DFT results

Crystal & System & Method & Remark & Result \\
\hline
F_O defect in amorphous InGaZnO$_4$ with a low mass density of 4.75 g cm⁻³ & O site with Ga–O = 1.83 Å, Zn–O = 2.00 Å and In–O = 2.06 Å before defect formation & HSE06 (relaxed in HSE06) & a learned potential made the glass; not checked against measurements; one site in one model & reaction energy of filling the O vacancy (negative if favourable) (from ½F2, charge 0 when empty and +1 when filled, Fermi level at the conduction band minimum) -3.95 eV; reaction energy of filling the O vacancy (negative if favourable) (from ½F2, charge +2 when empty and +1 when filled, Fermi level at the conduction band minimum) -4.81 eV \\
CCHCH(O)CH$_2$CC* + O* → CCCH$_2$CH(O)CC* + OH* on W(110) & - & harmonic transition-state theory on optB88-vdW//rev-vdW-DF2 & the same calculation in rev-vdW-DF2 missed its lab check on barriers & log10 of the forward rate constant in s⁻¹ (200 °C, per site at unit coverages) -6.8; log10 of the forward rate constant in s⁻¹ (300 °C, per site at unit coverages) -3.2; log10 of the forward rate constant in s⁻¹ (400 °C, per site at unit coverages) -0.7; log10 of the backward rate constant in s⁻¹ (300 °C, per site at unit coverages) 6.7 \\
α-cristobalite SiO$_2$(101) with 4.9 Q³ silanols/nm² & Si atom (in Cl4HOSi2; bonded to O, Cl and Si, and to O of the surface) of the adsorbed product of the step O-Si(SiCl3)Cl2* + H2O → O-Si(SiCl3)Cl(OH)* + HCl (earlier: Si2Cl6 binds at O-H and loses Cl as HCl; SiCl3 = trichlorosilyl), adsorbed at an areal density of 0.61/nm² & r2SCAN ΔSCF on r2SCAN+rVV10 geometries & not checked against measurements; the product may have lower forms & core-level Si 2p3/2 binding-energy shift (relative to Si bonded to 3 Cl and Si in gaseous Si2Cl6) -0.86 eV; initial-state part of the Si 2p3/2 shift (relative to Si bonded to 3 Cl and Si in gaseous Si2Cl6) -0.60 eV; final-state (screening) part of the Si 2p3/2 shift (relative to Si bonded to 3 Cl and Si in gaseous Si2Cl6) -0.26 eV \\
an adlayer of CN on Al-terminated θ-CuAl2(001) & 1.46 nm² cell & r2SCAN+rVV10//rev-vdW-DF2 & not checked against measurements & mean formation energy per adsorbate (0.7 per nm², against CH4(g), NH3(g) and H2(g)) 2.22 eV; mean formation energy per adsorbate (2.7 per nm², against CH4(g), NH3(g) and H2(g)) 2.43 eV \\
amorphous In-Ga-Zn oxide (In:Ga:Zn = 1:4:1) & O atom (bonded to 2 Ga and 2 Zn; 3.61 Å from the defect) at interstitial H (charge -1; as H on metal; nearest metals Ga at 1.6 Å, Ga at 2.9 Å, Ga at 3.1 Å, In at 3.2 Å and In at 3.2 Å) & r²SCAN & such values missed their lab check; a learned potential made the glass; usually not the lowest form at this charge; includes a lasting rearrangement of the glass & quadrupole coupling C_Q of ¹⁷O -2.45 MHz; field-gradient asymmetry η 0.51 \\
pristine α-Al$_2$O$_3$(0001) & Si atom (in CH3Cl2Si; bonded to C and 2 Cl, and to O of the surface) of reacted SiMeCl3 (split into CH3Cl2Si (on Al and O) and Cl (on Al)), adsorbed at an areal density of 0.73/nm² & r2SCAN+rVV10 & other products may be lower & bond length Si-C 1.82 Å; shortest bond length Si-Cl 2.04 Å; longest bond length Si-Cl 2.17 Å; bond length Si-O (to the surface) 1.65 Å; height above the adsorbate-free surface's top heavy atom 1.8 Å \\
amorphous SiO2 with one OH group to six Si (modelled as Si36O75H6) & one triplet O2 molecule & rev-vdW-DF2 on r2SCAN+rVV10 geometries & not checked against measurements; the glass is a bond-switching model; the search can miss sites where the gas takes an electron or reacts & solution energy at the lowest site (from the free gas, negative if bound, median over 5 cells) -0.24 eV \\
adsorbed CH$_3$CCCCH on Mo(110) & - & RPBE//rev-vdW-DF2 & the same calculation in rev-vdW-DF2 missed its lab check & adsorption energy (negative if bound) -4.19 eV; formation energy (against CH4(g) and H2(g)) 5.22 eV \\
monoclinic HfO$_2$ & Mo interstitial (Mo$_{\mathrm{i}}$), charge +3, spin 1/2, about C1 symmetry, nucleus: O with 1 Mo at 2.03 Å and 3 Hf at 2.14 to 2.22 Å, 2.03 Å from the atom with the most spin & r2SCAN on HSE06 geometries & - & quadrupole coupling eQVzz/h of ¹⁷O -2.32 MHz; net spin on the atom (in its Voronoi cell) 0.037 electrons \\
NH$_2$* + O* → NH* + OH* on Ir(211) & - & harmonic transition-state theory on optB88-vdW//rev-vdW-DF2 & the same calculation in rev-vdW-DF2 missed its lab check on barriers; the barrier may be too low, as DFT didn't follow the whole path; a much lower path may exist & log10 of the forward rate constant in s⁻¹ (200 °C, per site at unit coverages) -5.6; log10 of the forward rate constant in s⁻¹ (300 °C, per site at unit coverages) -2.5; log10 of the forward rate constant in s⁻¹ (400 °C, per site at unit coverages) -0.2; log10 of the backward rate constant in s⁻¹ (300 °C, per site at unit coverages) 0.3 \\
adsorbate-free Cu$_2$O(111) & ordered monolayer of the amine C10H6F17N (R-NH2 → RNH2*, R = 1H,1H,2H,2H-perfluorodecyl) & r2SCAN+rVV10 on rev-vdW-DF2 geometries & not checked against measurements; a non-stoichiometric surface may be more stable; a small difference, which magnifies errors; at one density or more, includes a rearrangement of the surface; at one density or more, the reference surface relaxed to a lower form & reaction energy per added molecule (on going from 1.61 to 2.15 per nm², negative if favourable) -2.1 eV \\
clean Si(001)-2×1 & band of the antisymmetric Ge-H stretch of GeH3 bonded to Ge (2 modes per cell) at the reacting site after the step GeH4(g) → GeH3* + H* (at neighbouring atoms of two dimers in one row (bare Si and bare Ge)), 2.4 nm² cell & rev-vdW-DF2 & the product may have lower forms & harmonic wavenumber (intensity-weighted mean) 2075 cm-1 \\
nitrogen impurity at the (20-21)[1-210] symmetric tilt boundary in hexagonal close-packed ruthenium & 0.72 nm² per solute atom & RPBE & only its sign in r2SCAN was checked against measurements & Rice-Wang change in the work of separation per solute atom (negative if embrittling) (solute left where the cleavage finds it) -1.61 eV \\
the gas-phase dissociative electron attachment e⁻ + WF5(NEt2) → WF4(NEt2) + F⁻ & - & r2SCAN-D4//ωB97X-D3(BJ) & not checked against measurements & thermochemical threshold energy at 0 K 1.55 eV \\
SiH$_3$SiHSiH$_3$(ads) → SiH$_3$SiH(ads) + SiH$_3$(ads) on TaSi$_2$(10-12) with Si termination & - & r2SCAN+rVV10//rev-vdW-DF2 & not checked against measurements; an adsorbate has partly split & reaction energy (each species adsorbed separately) -0.97 eV \\
the aqueous equilibrium [Cu(H2O)6]²⁺ + C4H4O4²⁻ ⇌ [Cu(C4H4O4)(H2O)5] + H2O & ligand, in any protonation state: succinate & r2SCAN-D4/SMD//B3LYP-D4 with 12 explicit outer waters & the same calculation in ωB97M-V/SMD missed its lab check; the method's mean absolute error on like measurements is 1.9 log units & log10 of the binding constant at 25 °C 7.5 \\
isolated S⁰–V⁰ atom pair & lowest-energy electronic solution found & scalar-relativistic r2SCAN & - & energy of the next electron configuration found above the lowest (1.5 Å apart) 0.16 eV; energy of the next electron configuration found above the lowest (1.6 Å apart) 0.61 eV; energy of the next electron configuration found above the lowest (1.8 Å apart) 0.58 eV \\
ethylene glycol adsorbed on bare Cu(111) & intact molecule, surface coverage 1.14 nm^-2 & vdW-DF2 & the same calculation in r2SCAN+rVV10 missed its lab check & adsorption energy (negative if bound) -0.46 eV \\
substitutional fluorine impurity (F_O) in amorphous In-Ga-Zn-O of composition In:Ga:Zn = 2:1:3 & E$_F$ = E$_C$, referenced to ½F$_2$ and ½O$_2$, O site with neighbors In (2.10 Å), In (2.10 Å), Zn (2.17 Å) and In (2.26 Å) in the pristine host & r²SCAN & a learned potential made the glass; not checked against measurements; one site in one model; in a larger cell the conduction band may take its electrons & formation energy (charge -1) 1.27 eV \\
F-loss channel forming AsBr⁻ in DEA to gaseous AsFBr & - & CCSD(T)//ωB97X-D3(BJ) & not checked against measurements & thermochemical threshold energy at 0 K 2.90 eV \\
V_O defect in amorphous In-Ga-Zn oxide, In/Ga/Zn = 1/3/2 & structure 1, 168 atoms per cell, E$_F$ = E$_C$, μ = ½E(O$_2$) & HSE06 (relaxed in HSE06) & a learned potential made the glass; not checked against measurements & formation energy at the most stable site (charge 0) 2.85 eV \\
ZrO$_2$ in the polar orthorhombic Pca2_1 phase & (101) thin film under -2% epitaxial strain, equal biaxial, single-domain, Cartesian 1 along the longest lattice vector, 3 along +P with fluorite as the zero of polarization & r2SCAN+rVV10 & not checked against measurements & piezoelectric constant d33,f of a clamped film (along its normal) -6.07 pm/V \\
amorphous In-Ga-Zn oxide (In:Ga:Zn = 1:2:1) & Zn atom (neighbours O at 1.92, 1.95 and 1.99 Å; H at 1.73 Å; nearest metal Zn at 2.98 Å; 1.73 Å from the defect) at an O vacancy holding one H (charge -1; as H on metal; the missing O was bonded to 1 In, 2 Ga and 1 Zn; nearest metals Zn at 1.8 Å, In at 2.2 Å, Ga at 2.4 Å, Ga at 3.1 Å and Zn at 3.4 Å) & LAK on r2SCAN geometries & such values missed their lab check; a learned potential made the glass; it may ionize in a larger cell; metals trap two of the electrons, and in HSE06 such forms are almost never as stable as charge +1 & quadrupole coupling C_Q of ⁶⁷Zn -18.2 MHz; field-gradient asymmetry η 0.57 \\
[In(C$_6$H$_{12}$NO$_4$)(H$_2$O)$_3$]²⁺ dissolved in water & capped octahedral, singlet, ligand bound by 2 alcohol OH, 1 amine N and 1 carboxyl O, protonated at coordinated alcohol O ×2; ligand, in any protonation state: bicinate & B3LYP-D4/C-PCM with no outer waters & - & O-H bond length of the most positive H 0.973 Å; zero-point energy 707.9 kJ/mol; coordination number of In 7 \\